When Cu substituting for Ag in AgNO3 [R-3c] (1 in 6) is calculated with HSE (remark: doubtful: it includes the strain energy of another functional's geometry), the substitution energy is 0.27 eV. When selenium at the copper position (Se_Cu) in chalcopyrite copper gallium telluride (sublattice concentration 1/16) is calculated with LDA (remark: doubtful: it includes the strain energy of another functional's geometry), the substitution energy is 2.01 eV. We ran GGA-PBEsol on gallium at the silicon position (Ga_Si) (site 3 of 4) in SnGeSi4N8 [Pm] (sublattice concentration 1/8) and found that its substitution energy is 3.70 eV. When Cd substituting for Li in ferroelectric LiTaO3 [R3c] (1 in 8) is calculated with HSE (remark: doubtful: it includes the strain energy of another functional's geometry), the substitution energy is 4.61 eV. We ran LDA on sulfur at the arsenic position (S_As) (next to 3 Au and 6 Ca) in CaAuAs [P31m] (sublattice concentration 1/9) (remark: doubtful: it includes the strain energy of another functional's geometry) and found that its substitution energy is 0.19 eV. We ran optPBE-vdW on boron at the carbon position (B_C) (next to 5 Ti and 1 Zr) in TiZrCN [P4mm] (sublattice concentration 1/8) and found that its substitution energy is 0.84 eV. When cobalt at the iron position (Co_Fe) in KFeAs [P4/nmm] (sublattice concentration 1/8) is calculated with GGA-PBEsol, the substitution energy is -0.39 eV. When S substituting for O (3-fold site) in Bi12SnO20 [I23] (1 in 20) is calculated with MACE-MPA-0+D3(BJ) (machine-learned potential), the substitution energy is 1.87 eV. When oxygen at the nitrogen position (O_N) (next to 3 Nb and 3 V) in Nb3V2N5 [P-6m2] (sublattice concentration 1/20) is calculated with r2SCAN+D3(BJ), the substitution energy is -1.48 eV. We ran HSE on sulfur at the phosphorus position (S_P) (site 1 of 4) in Al8P5Sb3 [Amm2] (sublattice concentration 1/20) (remark: doubtful) and found that its substitution energy is 0.53 eV. When silicon at the carbon position (Si_C) (next to 3 Nb and 2 Ta) in TaNbC2 [P-6m2] (sublattice concentration 1/16) is calculated with r²SCAN (remark: doubtful), the substitution energy is 3.38 eV. We ran SCAN+rVV10 on antimony at the tin position (Sb_Sn) in SnGe9Si2 [P-4m2] (sublattice concentration 1/4) (remark: doubtful: it includes the strain energy of another functional's geometry) and found that its substitution energy is 0.59 eV. We ran r²SCAN on sulfur at the nitrogen position (S_N) in Ca2PtAuN [P4/mmm] (sublattice concentration 1/8) and found that its substitution energy is -0.33 eV. We ran r²SCAN on copper at the gallium position (Cu_Ga) in Sc3NiGa2Al3 [P31m] (sublattice concentration 1/6) and found that its substitution energy is 0.82 eV. When lead at the aluminum position (Pb_Al) in RuFeAl2 [Fm-3m] (sublattice concentration 1/16) is calculated with r²SCAN (remark: doubtful: two programs disagree under PBEsol), the substitution energy is 2.47 eV. When phosphorus at the germanium position (P_Ge) in Sc2GeTe [P6_3/mmc] (sublattice concentration 1/8) is calculated with BEEF-vdW (remark: doubtful: it includes the strain energy of another functional's geometry), the substitution energy is -1.60 eV. We ran TPSS on hafnium at the titanium position (Hf_Ti) in Ti2WRu6Al3 [P-3m1] (sublattice concentration 1/6) (remark: doubtful: it includes the strain energy of another functional's geometry) and found that its substitution energy is 0.17 eV. When lead at the titanium position (Pb_Ti) in SrTiF5 [C2/c] (sublattice concentration 1/4) is calculated with r²SCAN, the substitution energy is 3.61 eV. We ran HSE on Mo substituting for V (13-fold site) in V2P [Pnma] (1 in 16) and found that its substitution energy is 0.86 eV. We ran HSE on germanium at the sulfur position (Ge_S) (site 1 of 3) in 6H-zinc(II) sulfide (sublattice concentration 1/24) (remark: doubtful: it includes the strain energy of another functional's geometry) and found that its substitution energy is 4.68 eV. We ran r²SCAN on niobium at the tantalum position (Nb_Ta) in Hf3TaMn4 [P4/mmm] (sublattice concentration 1/4) and found that its substitution energy is 0.24 eV. When W substituting for In in chalcopyrite AgInS2 [I-42d] (1 in 8) is calculated with HSE (remark: doubtful: it includes the strain energy of another functional's geometry), the substitution energy is 2.97 eV. When ruthenium at the iron position (Ru_Fe) in Fe2Co3Ni3 [P-1] (sublattice concentration 1/8) is calculated with PET-OMat-S (machine-learned potential), the substitution energy is 0.50 eV. We ran TM on barium at the cerium position (Ba_Ce) (21-fold site) in CeNiB4 [I4/mmm] (sublattice concentration 1/4) (remark: doubtful: it includes the strain energy of another functional's geometry) and found that its substitution energy is 3.15 eV.